DFT results

Crystal  Case  Functional  Remark  Absolute IR intensity A per cell (E-field perpendicular to the surface) [km/mol]
amorphous SiO2 with a surface OH density of 4.1 nm⁻²  band of the bend of OH bonded to Si (mixed with the motion of the slab's own bonds; Si-O stretch of OH bonded to Si; the 2nd highest in wavenumber of 3 such; one mode per cell) at the reacting site before the step O-H* + SiMe3(NMe2) → O-SiMe2(NMe2)* + CH4, simulation cell of 1.5 nm²  rev-vdW-DF2  not checked against measurements; one small patch, and a learned potential made the glass; less sure, as it couples to atoms that were held  62